Simulation summary

When NaCaLaBr6 (P3) (-1.5% biaxial strain in the (11-20) plane) is calculated with r²SCAN, the cell volume per atom is 27.9 A^3/atom.
We ran r²SCAN on monoclinic Si$_2$Ge$_3$C (Cm) and found that its cell volume per atom is 17.4 A^3/atom.